First-principles data

- α-cristobalite SiO2(101) with 4.9 single silanols per nm², Cl atom (in ClOV; bonded to V) of the adsorbed product of the step O-VOCl2* + H → O-VOCl* + HCl (earlier: VOCl3 binds at O-H and loses Cl as HCl), coverage 0.61 per nm²: PBEsol ΔSCF on r²SCAN+rVV10 geometries (remark: its lab check passed, but had no case like this; the product may have lower forms) E$_{B}$(Cl 2p3/2) (adsorbate-free surface E$_{vac}$ = 0, calibrated to one experimental line) 204.49 eV
- hydroxylated monoclinic HfO$_{2}$($\bar{1}$11) surface (2.3 terminal OH/nm², 2.3 bridging OH/nm²), Cl atom (in CH3Cl2Si; bonded to Si; accepting an H bond from O) of reacted SiMeCl3 (split into CH3Cl2Si (on Hf and O) and Cl (on Hf)), θ = 0.76 nm⁻²: HSE06 ΔSCF on r²SCAN+rVV10 geometries (remark: its lab check passed, but had no case like this; other products may be lower) E$_{B}$(Cl 2p3/2) (adsorbate-free surface E$_{vac}$ = 0, calibrated to one experimental line) 205.19 eV